PbTc2O3F6 [P-3m1] by r2SCAN meta-GGA → electronic density of states N(E$_{F}$) with SO coupling 0.23 per eV per atom
Nd3Tl [Pm-3m] by r2SCAN meta-GGA → formation enthalpy -0.29 eV/atom